{"formula": "tetragonal La₅Cu₅O₁₃", "sg": "P4/m", "xc": "hybrid DFT (HSE06)", "hole effective mass along the heaviest direction [mₑ]": 1.9, "m_dh* [mₑ]": 2.4, "effective density of states at the valence band edge at room temperature [cm⁻³]": 9.3e+19}
{"formula": "monoclinic As₂Se₃", "sg": "C2/m", "xc": "HSE06+SOC", "hole effective mass along the heaviest direction [mₑ]": 1.6, "m_dh* [mₑ]": 2.3, "effective density of states at the valence band edge at room temperature [cm⁻³]": 8.9e+19}
{"formula": "monoclinic ScIrO₄", "sg": "P2₁/c", "xc": "hybrid DFT (HSE06)", "hole effective mass along the heaviest direction [mₑ]": 19, "m_dh* [mₑ]": 9.9, "effective density of states at the valence band edge at room temperature [cm⁻³]": 7.8e+20}
{"formula": "hexagonal ZnMoN₂", "sg": "P6₃mc", "xc": "HSE06+SOC", "hole effective mass along the heaviest direction [mₑ]": 0.59, "m_dh* [mₑ]": 0.55, "effective density of states at the valence band edge at room temperature [cm⁻³]": 1e+19}
{"formula": "monoclinic BiAsTe₃", "sg": "P2₁/m", "xc": "HSE06+SOC", "hole effective mass along the heaviest direction [mₑ]": 2.3, "m_dh* [mₑ]": 1.9, "effective density of states at the valence band edge at room temperature [cm⁻³]": 6.6e+19}
{"formula": "monoclinic Cu₂HgGeTe₂Se₂", "sg": "C2", "xc": "HSE06+SOC", "hole effective mass along the heaviest direction [mₑ]": 0.88, "m_dh* [mₑ]": 0.35, "effective density of states at the valence band edge at room temperature [cm⁻³]": 5.2e+18}
{"formula": "hexagonal CaCuSb", "sg": "P6₃/mmc", "xc": "HSE06+SOC", "hole effective mass along the heaviest direction [mₑ]": 0.47, "m_dh* [mₑ]": 0.15, "effective density of states at the valence band edge at room temperature [cm⁻³]": 1.4e+18}
{"formula": "chalcopyrite CdSnAs₂", "sg": "I4̄2d", "xc": "HSE06+SOC", "hole effective mass along the heaviest direction [mₑ]": 0.42, "m_dh* [mₑ]": 0.28, "effective density of states at the valence band edge at room temperature [cm⁻³]": 3.7e+18, "lab value": "hole mass 0.1 m_e (single crystal, approximate value, galvanomagnetic measurements)"}
{"formula": "rhombohedral HgInAsSe", "sg": "R3m", "xc": "HSE06+SOC", "hole effective mass along the heaviest direction [mₑ]": 0.87, "m_dh* [mₑ]": 0.32, "effective density of states at the valence band edge at room temperature [cm⁻³]": 4.5e+18}
{"formula": "rhombohedral CaCu₃V₄O₁₂", "sg": "R3̄", "xc": "hybrid DFT (HSE06)", "hole effective mass along the heaviest direction [mₑ]": 4.0, "m_dh* [mₑ]": 5.4, "effective density of states at the valence band edge at room temperature [cm⁻³]": 3.2e+20}
{"formula": "tetragonal AgCuHgSnSe₄", "sg": "I4̄", "xc": "HSE06+SOC", "hole effective mass along the heaviest direction [mₑ]": 0.76, "m_dh* [mₑ]": 0.38, "effective density of states at the valence band edge at room temperature [cm⁻³]": 5.9e+18}
{"formula": "Cu2GeS3", "sg": "Imm2", "xc": "HSE06+SOC", "hole effective mass along the heaviest direction [mₑ]": 43, "m_dh* [mₑ]": 1.4, "effective density of states at the valence band edge at room temperature [cm⁻³]": 4.3e+19}